r2SCAN on r2SCAN+rVV10 geometries run on pristine (010) facet of Pnma NiSi (smallest lattice constant b), surface Si atom (bonded to 4 Ni and Si, and to Cl and Mo of the adsorbate; 0.1 Å above the adsorbate-free surface's top heavy atom) beside intact adsorbed MoO2Cl2, adsorbed at an areal density of 0.89/nm² (remark: the thin slab distorts; the surface is metastable, as it has a lower form) finished: Bader charge on Si in the ground state = 0.69 e, QTAIM charge of Si in the presence of the core hole, including the hole's charge = -0.02 e